crystal & theory & transition-state imaginary wavenumber (magnitude) [cm⁻¹] & C···H separation in the TS structure for the bond undergoing scission [Å] & Ti···N separation in the TS structure for the bond undergoing scission [Å] & transition-state Ti-H bond length (bond being formed) [Å] \\
\hline
gas-phase reaction TiCl3(NEtMe) → TiHCl3 + MeN=CHMe & PBE0-D3(BJ) & 302 & 2.007 & 2.201 & 1.699 \\